## PdIr<sub>3</sub>GeSi<sub>3</sub> (space group #6)
r2SCAN results
theoretical band gap: 0.00 eV

## ScNbSiGe (space group #26)
PBE results
N(E) within ~0.2 eV of E<sub>F</sub>: 0.255 states/eV per atom

## beta-GaInO<sub>3</sub>
PBEsol results
effective mass of electrons: 0.19 m₀

## hafnium zirconium oxide (Hf<sub>3</sub>ZrO<sub>8</sub>) (space group #111)
PBEsol results
remark: doubtful: two programs disagree under PBEsol
static relative permittivity: 71.4